DFT results

When pyrite-type SiAs2 in No. 205 is calculated with r2SCAN, from the optical spectrum, the plasma frequency of the Drude term is 3.07 eV.
We ran PBEsol on LiCa2Al in No. 123 and found that its net magnetization is 0.0 μB per atom.
We ran r2SCAN+rVV10 on Na2PbS2 in No. 164 and found that its ΔHf is -1.0 eV atom⁻¹.
When La2Cu2I in No. 187 is calculated with phonons alone in PBEsol, at 300 K, the electron mean free path at room temperature is 2.8 nm.
We ran r2SCAN on Zr2N2S in P-3m1 and found that its effective mass of electrons is 0.43 m_e.
When tetragonal TiSnO3 in No. 99 is calculated with r2SCAN+rVV10, the ΔHf is -2.5 eV atom⁻¹.
We ran HSE06 on RbSm2CuSe4 in Cmcm (remark: 4f levels left out) and found that its calculated minimum direct energy gap is 1.80 eV.
We ran r2SCAN+rVV10 on Hg2BOF3 in No. 8 and found that its mass per unit volume is 7.56 g cm⁻³ and its cohesive energy (E_coh) is 3.90 eV atom⁻¹.